* TlZrS2Cl (P21/m): PET-OMat-S (machine-learned potential) V/N 27.6 A^3/atom
* indium trihydride (InH3) (Immm): LDA V/N 11.0 A^3/atom
* Ta2VIr3Rh3Zn3 (Imm2): PBEsol V/N 14.1 A^3/atom
* MgIr2Ga (P4/mmm), (100) plane strained biaxially by +1.5%: PBEsol V/N 14.2 A^3/atom
* TiNbSiC (P-6m2): PET-OMat-S (machine-learned potential) V/N 13.5 A^3/atom
* HfScZnGa (F-43m): PET-OMAD-S (machine-learned potential) V/N 17.7 A^3/atom
* α-NaFeO2-type SrHfN2: r²SCAN V/N 14.2 A^3/atom
* Al4Se3S3 (Cm): PET-MAD-S 1.6+D3(BJ) (machine-learned potential) V/N 21.2 A^3/atom